1. BaSiF6 [P2/m]: DFT (r2SCAN) mean distance from the Si site to its 8 nearest neighbours 1.998 Å